| Compound | Symmetry | System | Functional | Work function Φ [eV] |
|---|---|---|---|---|
| Ag$_5$Au$_4$Zn$_2$ | No. 12 | (113)-oriented surface | r2SCAN meta-GGA | 4.67 |